Calculated properties

formula & system & functional & remark & C_Q (e²qQ/h) of ¹¹⁵In [MHz] & EFG asymmetry parameter η \\
\hline
amorphous In-Ga oxide (In:Ga = 2:1) & In atom (neighbours O at 2.06, 2.11, 2.17 and 2.24 Å; H at 1.88 Å; nearest metal Ga at 3.22 Å; 1.88 Å from the defect) at an O vacancy holding two H (charge 0; as two H on metals; the missing O was bonded to 4 In; nearest metals In at 2.2 Å, In at 2.2 Å, In at 2.3 Å, In at 2.4 Å and Ga at 3.7 Å) & LAK on r2SCAN geometries & such values missed their lab check, which had only other elements; a learned potential made the glass & 142 & 0.55 \\